First-principles data

| compound | symmetry | system | functional | remark | result | experiment |
|---|---|---|---|---|---|---|
| cubic Co4AuSc | F-43m | - | HISS | - | atomic volume 14.3 Å³ per atom | - |
| tetragonal Zn4Cu2Fe | I4/mmm | - | PET-OMat-S (machine-learned potential) | - | atomic volume 14.3 Å³ per atom | - |
| tetragonal PbB2S4 | I422 | - | DFT (LDA) | doubtful | hole effective mass mh* harmonically averaged over directions 1.108 m0 | - |
| Zn2Pb3S3Se2 | R-3m | - | DFT-r2SCAN | - | atomic volume 23.2 Å³ per atom | - |
| tetragonal Pd3TaTi4 | P4/mmm | - | DFT-PBEsol | - | frequency of the lowest Γ-point optical mode (negative values denote imaginary frequencies) 57.81 cm^-1 | - |
| SrSnP2O8 | C2/m | - | DFT-PBEsol | doubtful | hole effective mass mh* harmonically averaged over directions 2.060 m0 | - |
| gamma'-MoC | P63/mmc | - | DFT-r2SCAN | - | a 2.913 angstrom; c lattice constant 11.34 angstrom; mass density 8.605 g/cm^3; mean NN distance 2.193 angstrom; shortest C nearest-neighbour distance 2.186 angstrom; maximum first-shell bond length around carbon 2.213 angstrom | a = 2.932, c = 10.97 Å (γ', TiP type, probably stabilised by oxygen or other impurities); MoC (phase not stated): density 8.88 g/cm³ (X-ray) |
| monoclinic TiZrSr2O6 | C2/m | - | rigid-ion Morse (force field) | without LO-TO splitting | maximum zone-center phonon frequency (no LO-TO splitting) 914 cm^-1 | - |
| PdPtAu2Cu2In2 | C222 | - | WC | - | DOS within ~0.4 eV of EF 0.327 states/eV per atom | - |
| tetragonal InBN2 | P-4m2 | uniaxially strained by +3% along [001] | DFT-r2SCAN | - | mean lateral strain ε_lat -0.897 % | - |
| Ti3Co2Ir3 | P-62m | -3.6% uniaxial strain along [0001] | HISS | - | calculated bandgap 0.00 eV | - |
| tetragonal ZnMg3Ca | I4mm | - | DFT-r2SCAN | - | a 4.360 angstrom; c lattice constant 13.12 angstrom; mass density 2.376 g/cm^3; mean NN distance 2.841 angstrom | - |
| RuRh2Al3 | P4/mmm | - | DFT-HSE06 | - | ΔHf -1.24 eV atom⁻¹ | - |
| hexagonal NaGeSb | P63mc | - | HSEsol+SOC | - | calculated Eg (direct) 1.004 eV; hole effective mass mh* harmonically averaged over directions 0.236 m0 | - |
| CsCl-type RhMn | - | - | DFT-PBEsol | without LO-TO splitting | maximum zone-center phonon frequency (no LO-TO splitting) 233 cm^-1 | - |
| rhombohedral BaNa4P2 | R-3m | - | WC | - | ΔHf -0.52 eV atom⁻¹ | - |
| cubic CdSrK2Cl6 | Fm-3m | - | DFT-PBEsol | doubtful | hole effective mass mh* harmonically averaged over directions 0.923 m0 | - |
| Ba3Al2Zn | P4/mmm | - | DFT-HSE06 | - | frequency of the lowest Γ-point optical mode (negative values denote imaginary frequencies) 51.07 cm^-1 | - |
| MnP-type PdSi | Pnma | uniaxially strained by -2.4% along [001] | DFT-PBEsol | - | frequency of the lowest Γ-point optical mode (negative values denote imaginary frequencies) 91.63 cm^-1 | - |
| tetragonal GaAs | P4/nmm | - | rVV10 | - | DOS within ~0.2 eV of EF 0.280 states/eV per atom; mean magnitude of the group velocity on the Fermi surface 4.256 10⁵ m/s | - |
| tetragonal Al3As2Sb | I-4m2 | - | DFT-PBEsol | - | ΔHf -0.30 eV atom⁻¹ | - |
| orthorhombic CoGe2 | Pnnm | - | DFT-HSE06 | without LO-TO splitting | maximum zone-center phonon frequency (no LO-TO splitting) 317 cm^-1 | - |
| tetragonal Sc3PTe2 | I4/mmm | - | DFT-PBEsol | - | mass density 5.191 g/cm^3; mean NN distance 2.639 angstrom; a 3.926 angstrom; c lattice constant 17.48 angstrom; mean Sc-site bond distance (CN = 6) 2.848 angstrom | - |
| hexagonal Ir3Ru | P-6m2 | - | DFT-HSE06 | - | DOS within ~0.2 eV of EF 0.826 states/eV per atom; mean magnitude of the group velocity on the Fermi surface 6.203 10⁵ m/s | - |